Computed values

| Formula | Case | Functional | Remark | Result |
|---|---|---|---|---|
| cluster of 4 Au atoms on the bare TiC(100) surface | putative global minimum, unreacted with the surface | RPBE | the same calculation in r2SCAN+rVV10 missed its lab check | per-atom dissociation energy of the supported cluster into isolated adatoms 0.54 eV; ΔE for detaching one adatom to infinite separation on the surface 0.32 eV; per-atom energy with the bulk metal as zero 0.39 eV; binding energy per atom relative to free atoms (positive = bound) 2.07 eV; E_2 + E_2 − E_N (adsorbed clusters, N the total number of atoms) 0.38 eV |
| Rh_4 cluster on 1L-MoSe2 | putative global minimum, unreacted with the surface | r2SCAN+rVV10 | this method missed its lab check | per-atom dissociation energy of the supported cluster into isolated adatoms 0.74 eV; per-atom energy with the bulk metal as zero 2.36 eV; binding energy per atom relative to free atoms (positive = bound) 3.42 eV |
| a 5-atom Al cluster on Al(111) | lowest form found, unreacted with the surface | RPBE | the same calculation in r2SCAN+rVV10 missed its lab check | per-atom dissociation energy of the supported cluster into isolated adatoms 0.41 eV; ΔE for detaching one adatom to infinite separation on the surface 0.58 eV; per-atom energy with the bulk metal as zero 0.30 eV; binding energy per atom relative to free atoms (positive = bound) 2.86 eV; E_3 + E_2 − E_N (adsorbed clusters, N the total number of atoms) 0.77 eV |
| W 5-atom cluster supported on TiN(111) with a complete O layer occupying the next layer of N sites | putative global minimum, unreacted with the surface | RPBE | the same calculation in r2SCAN+rVV10 missed its lab check; an idealized termination | per-atom dissociation energy of the supported cluster into isolated adatoms 1.28 eV; ΔE for detaching one adatom to infinite separation on the surface 2.39 eV; per-atom energy with the bulk metal as zero 2.85 eV; binding energy per atom relative to free atoms (positive = bound) 4.81 eV |
| a 3-atom W cluster on Si0.5Ge0.5(100)-(2×1), with one H on each dimer atom | lowest form found, including any reaction with the surface | rev-vdW-DF2 | the same calculation in r2SCAN+rVV10 missed its lab check; an atom lies within the surface; it reacts with the surface, and a lower structure may well be missing | per-atom dissociation energy of the supported cluster into isolated adatoms 1.40 eV; per-atom energy with the bulk metal as zero 2.36 eV; binding energy per atom relative to free atoms (positive = bound) 6.37 eV |
| adsorbed Cu 2-mer on O-modified Mo(110) (2×1 adlayer, θ = 1/2, threefold-coordinated sites) | putative global minimum, unreacted with the surface | DFT-PBEsol | the same calculation in r2SCAN+rVV10 missed its lab check; rests on an intact structure that is metastable against reacting with the surface | per-atom dissociation energy of the supported cluster into isolated adatoms 0.20 eV; ΔE for detaching one adatom to infinite separation on the surface 0.39 eV; per-atom energy with the bulk metal as zero 0.87 eV; binding energy per atom relative to free atoms (positive = bound) 3.21 eV |
| cluster of 4 Rh atoms on the bare ZrN(100) surface | putative global minimum, unreacted with the surface | r2SCAN+rVV10 | this method missed its lab check | per-atom dissociation energy of the supported cluster into isolated adatoms 0.39 eV; per-atom energy with the bulk metal as zero 0.84 eV; binding energy per atom relative to free atoms (positive = bound) 4.95 eV; E_2 + E_2 − E_N (adsorbed clusters, N the total number of atoms) 0.37 eV |
| 6-atom Mo nucleus on a Cu(111) substrate | putative global minimum, unreacted with the surface | r2SCAN+rVV10 | this method missed its lab check; a larger cell may hold a lower, longer shape; rests on an intact structure that is metastable against reacting with the surface | per-atom dissociation energy of the supported cluster into isolated adatoms 1.59 eV; ΔE for detaching one adatom to infinite separation on the surface 2.54 eV; per-atom energy with the bulk metal as zero 1.86 eV; binding energy per atom relative to free atoms (positive = bound) 4.13 eV; E_4 + E_2 − E_N (adsorbed clusters, N the total number of atoms) 1.82 eV; E_3 + E_3 − E_N (adsorbed clusters, N the total number of atoms) 1.88 eV |